Computed values

## Ba4InGa3Bi4 [P3m1]
r²SCAN results
volume per atom: 35.0 Å^3/atom

## KLiO (001) [Cmce], 12.8 Å film
r2SCAN+D4 results
ionization energy: 4.31 eV

## SnZnGe2O6 [C2/c]
HSE06 results
remark: doubtful: it includes the strain energy of another functional's geometry
ΔH_f: -1.52 eV atom⁻¹

## MgIr4 (110) [I4/m], 17.2 Å film
r2SCAN+rVV10 results
computed energy band gap: 0.00 eV